DFT results

- bare Ta(110), C atom (in C6H14NSi; bonded to 3 H and C; one of 4 alike) of reacted SiH3(NiPr2) (split into C6H14NSi (on Ta) and 3 × H (on Ta)), coverage 0.81 per nm²: r2SCAN+rVV10 (remark: other products may be lower) C-H bond distance 1.09 Å, bond distance R(C–C) 1.52 Å, perpendicular height above the outermost heavy atom of the adsorbate-free substrate 4.8 Å
- fluorinated ZnO(101̄0) (wurtzite) with F at 11.9 per nm², C atom (in C5H7O2; bonded to H and 2 C) of reacted acetylacetone (enol) (split into C5H7O2 (on Zn) and H (on O)), coverage 0.75 per nm²: r2SCAN+rVV10 (remark: the surface is metastable, as it has a lower form; other products may be lower) C-H bond distance 1.08 Å, smallest bond length d(C–C) 1.39 Å, longest C-C bond distance 1.40 Å, perpendicular height above the outermost heavy atom of the adsorbate-free substrate 1.4 Å
- a-HfO₂ (6.7 F/nm²), C atom (bonded to 3 H and Ga; C-Ga 1.94 Å) of intact adsorbed GaMe3, coverage 0.84 per nm²: r2SCAN+rVV10 (remark: one small patch, and a learned potential made the glass; the surface is metastable, as it has a lower form) C-H bond distance 1.09 Å, perpendicular height above the outermost heavy atom of the adsorbate-free substrate -0.3 Å
- amorphous SiO2 with 4.1 F per nm², C atom (bonded to 3 H and C; one of 2 alike) of intact adsorbed Hf(MeCp)2Me(OMe), coverage 0.69 per nm²: r2SCAN+rVV10 (remark: one small patch, and a learned potential made the glass; the surface is metastable, as it has a lower form; partly dissociated, with a bond stretched by over 18%) C-H bond distance 1.09 Å, bond distance R(C–C) 1.49 Å, perpendicular height above the outermost heavy atom of the adsorbate-free substrate 2.1 Å
- clean p(2×2)-reconstructed Si₀.₅Ge₀.₅(100) surface with asymmetric dimers, C atom (bonded to H and 2 C; one of 5 alike) of intact adsorbed aniline, coverage 0.82 per nm²: r2SCAN+rVV10 (remark: one random arrangement of the alloy) C-H bond distance 1.08 Å, bond distance R(C–C) 1.39 Å, perpendicular height above the outermost heavy atom of the adsorbate-free substrate 3.6 Å
- bare Pt(111), C atom (in C6H14NSi; bonded to H, N and 2 C; one of 2 alike) of reacted SiH3(NiPr2) (split into C6H14NSi (on Pt) and 3 × H (on Pt)), coverage 0.94 per nm²: r2SCAN+rVV10 (remark: other products may be lower) C-H bond distance 1.09 Å, C-N bond distance 1.48 Å, bond distance R(C–C) 1.53 Å, perpendicular height above the outermost heavy atom of the adsorbate-free substrate 4.2 Å
- anatase TiO₂(001) hydroxylated to 4.7 terminal OH groups/nm², C atom (in C11H19O2Ti; bonded to 3 H and O) of the adsorbed product of the step O-Ti(C5Me5)(OMe)2* + H2O → O-Ti(C5Me5)(OH)(OMe)* + MeOH (earlier: Ti(C5Me5)(OMe)3 binds at O-H and loses OMe as MeOH), coverage 0.78 per nm²: r2SCAN+rVV10 (remark: the real surface's full reconstruction is left out; the product may have lower forms) C-H bond distance 1.09 Å, C-O bond distance 1.40 Å, perpendicular height above the outermost heavy atom of the adsorbate-free substrate 2.1 Å
- hydroxylated α-Al₂O₃(0001) slab carrying 15.3 bridging OH groups per square nanometer of surface, C atom (in a molecule with no bond to the surface; bonded to 3 H and C; one of 4 alike) of intact adsorbed SiH2(NEt2)2, coverage 0.73 per nm²: r2SCAN+rVV10 C-H bond distance 1.09 Å, bond distance R(C–C) 1.53 Å, perpendicular height above the outermost heavy atom of the adsorbate-free substrate 3.2 Å
- ruthenium (0001) bearing a complete H adlayer in the fcc positions, C atom (in C16H41HfN4, which has no bond to the surface; bonded to 2 H, N and C; C-N 1.46 Å, C-C 1.53 Å; one of 5 alike) of reacted Hf(NEt2)4 (turned into C16H41HfN4 (with H from the slab, with no bond to the surface)), coverage 0.63 per nm²: r2SCAN+rVV10 (remark: other products may be lower) C-H bond distance 1.10 Å, perpendicular height above the outermost heavy atom of the adsorbate-free substrate 5.4 Å
- clean (110) surface of tungsten, C atom (in C4H10AlO; bonded to H, O and 2 C) of the adsorbed product of the step AlMe2(OiPr) → AlMe(OiPr)* + Me*, coverage 0.88 per nm²: r2SCAN+rVV10 (remark: the product may have lower forms) C-H bond distance 1.11 Å, C-O bond distance 1.44 Å, bond distance R(C–C) 1.51 Å, perpendicular height above the outermost heavy atom of the adsorbate-free substrate 3.0 Å
- clean Ge(100)-p(2×2) surface with asymmetric dimers, C atom (bonded to 3 H and C; one of 4 alike) of intact adsorbed Si(OEt)4, coverage 0.78 per nm²: r2SCAN+rVV10 C-H bond distance 1.09 Å, bond distance R(C–C) 1.51 Å, perpendicular height above the outermost heavy atom of the adsorbate-free substrate 2.3 Å
- (0001)-oriented β-Si₃N₄ with 6.0 F per nm² and 6.0 NH per nm², C atom (bonded to 3 H and Al; one of 2 alike) of intact adsorbed AlMe2Cl, coverage 0.67 per nm²: r2SCAN+rVV10 C-H bond distance 1.09 Å, C-Al bond distance 1.94 Å, perpendicular height above the outermost heavy atom of the adsorbate-free substrate 2.5 Å